Computed values

Ru(dmbd)(CO)3(ads) → Ru(CH3C(CH)C(CH2)CH3)(CO)3(ads) + H(ads) on Ru(0001) bearing 3.8 CO per square nanometre, 1.59 nm² cell, dmbd: 2,3-dimethylbutadiene
functional: harmonic transition-state theory on r2SCAN+rVV10//rev-vdW-DF2
remark: the same calculation in rev-vdW-DF2 missed its lab check on clean surfaces' barriers; may be too fast, as any rise to the separated fragments isn't counted
log10 of the unblocked reaction probability per gas-surface encounter at 300 °C (no blocking by the layer): 0.0

the reaction Ir(acac)(CO)2* → Ir(CH3C(O)CC(CH3)O)(CO)2* + H* on Ir(111) precovered with 11.2 Al per nm², 1.61 nm² cell, acac: acetylacetonate
functional: harmonic transition-state theory on r2SCAN+rVV10//rev-vdW-DF2
remark: the same calculation in rev-vdW-DF2 missed its lab check on clean surfaces' barriers; the barrier may be far too high, as the path may not begin at the reactant's lowest pose; the surface itself rearranges; the search may have missed a lower arrangement of the layer; the barrier may be too low, as DFT didn't follow the whole path; may be too fast, as any rise to the separated fragments isn't counted
log10 γ at 300 °C, γ = reaction probability per gas-surface collision: 0.0